Calculated properties

| compound | space group | case | theory | isotropic ¹³C hyperfine coupling a [MHz] | axial ¹³C hyperfine coupling b (A∥ = a + 2b) [MHz] | net spin on the atom (in its Voronoi cell) [electrons] |
|---|---|---|---|---|---|---|
| 3C-silicon carbide | - | Au_Si, 3C polytype, charge 0, spin 3/2, about Td symmetry, nucleus: C with 3 Si at 1.85 Å and 1 Au at 2.12 Å, 2.12 Å from the atom with the most spin, mean of 4 alike | PBEsol on HSE06 geometries | 7.18 | 8.60 | 0.336 |
| C | Fd-3m | Cd on C's site, charge 0, spin 1, about C3v symmetry, nucleus: C with 3 C at 1.48 to 1.50 Å and 1 Cd at 1.92 Å, with the most spin, mean of 3 alike | PBEsol on HSE06 geometries | 14.1 | 20.1 | 0.331 |